compound & symmetry & case & functional & remark & result \\
\hline
TiMo$_3$S$_4$Te$_4$ & P3m1 & neutral tellurium vacancy (VTe) (site 1 of 4), supercell of 36 atoms & vdW-DF-cx & - & density of states within about 0.4 eV of the Fermi level 0.308 states/eV per atom \\
Si$_2$CGe & P$\bar{4}$m2 & aluminum atom occupying a silicon lattice site (AlSi) (next to 4 C), dopant: Al, 12.5% & GFN1-xTB (tight binding) & - & density of states within about 0.4 eV of the Fermi level 0.185 states/eV per atom \\
Co$_3$Cu & Pm$\bar{3}$m & - & PBE & - & density of states within about 0.4 eV of the Fermi level 1.145 states/eV per atom; spin polarisation near the Fermi level -73.10 %; shear modulus (Hill average) 81.24 GPa; Young's modulus (Hill average) 212.6 GPa; highest zone-centre vibration of the computed cell 261.6 cm⁻¹; largest spin moment on one atom 1.709 μB \\
Ba$_2$PdO$_3$ & Immm & - & MS2 & - & density of states within about 0.4 eV of the Fermi level 0.034 states/eV per atom \\
FeNiSi$_4$ & R$\bar{3}$m & cobalt atom occupying an iron lattice site (CoFe), site fraction 1/4 & PBE & - & density of states within about 0.4 eV of the Fermi level 0.364 states/eV per atom \\
Ta2NbN3 & P3 & W substituting for Nb (3-fold site), 1 in 6 & r2SCAN & - & density of states within about 0.4 eV of the Fermi level 0.138 states/eV per atom \\
Ti$_2$HfCN$_2$ & Imm2 & tin atom occupying a titanium lattice site (SnTi) (site 1 of 2), site fraction 1/10 & PBEsol & - & density of states within about 0.4 eV of the Fermi level 0.335 states/eV per atom \\
TaW$_3$Si$_8$ & C2/m & neutral hydrogen interstitial ($\mathrm{H_{i}}$), supercell of 36 atoms & PBE & - & density of states within about 0.4 eV of the Fermi level 0.191 states/eV per atom \\
Ca$_3$Au & Pnma & - & r2SCAN & - & density of states within about 0.4 eV of the Fermi level 0.810 states/eV per atom \\
TiTaAlC & P6$_3$mc & neutral titanium vacancy (VTi), supercell of 32 atoms & rev-vdW-DF2 & - & density of states within about 0.4 eV of the Fermi level 0.372 states/eV per atom \\
TaTi4C5 & R-3m & N substituting for C (site 2 of 3), 6.67% N & PBE & - & density of states within about 0.4 eV of the Fermi level 0.236 states/eV per atom \\
ordered Hf$_{0.5}$Ti$_{0.5}$N & P4/mmm & tin atom occupying a titanium lattice site (SnTi), site fraction 1/8 & r2SCAN & - & density of states within about 0.4 eV of the Fermi level 0.368 states/eV per atom \\
LiPd$_7$ & Fm$\bar{3}$m & - & optB88-vdW & doubtful & density of states within about 0.4 eV of the Fermi level 1.149 states/eV per atom \\
TiNb$_3$Mo$_2$C$_3$ & P3m1 & tantalum atom occupying a titanium lattice site (TaTi), site fraction 1/4 & LAK & - & density of states within about 0.4 eV of the Fermi level 0.445 states/eV per atom \\
YHfZr$_2$ & Pmm2 & - & AM05 & - & density of states within about 0.4 eV of the Fermi level 1.039 states/eV per atom \\
TaVO$_4$ & Cmmm & - & PBEsol & - & density of states within about 0.4 eV of the Fermi level 0.506 states/eV per atom; spin polarisation near the Fermi level 87.87 %; largest spin moment on one atom 1.364 μB \\